With rev-vdW-DF2, we obtain for AlH2(N(CH3)3) on NiAl(100), Al termination a shortest adsorbate-surface Al-Al bond length of 2.60 Å, a shortest adsorbate-to-substrate H–Al bond distance of 1.72 Å, an adsorbate Al–N bond length of 2.08 Å, a longest C–N bond in the adsorbed species of 1.49 Å and a longest Al–H bond in the adsorbed species of 1.82 Å.
With LAK on r²SCAN geometries, we obtain for an O atom (bonded to 2 Ga and 1 Zn at 1.81 to 1.97 Å) in non-crystalline In–Ga–Zn oxide with [In]:[Ga]:[Zn] = 1:1:2 (defect-free quenched configuration #8) (remark: such values missed their lab check; a learned potential made the glass) a C_Q(¹⁷O) of 4.45 MHz.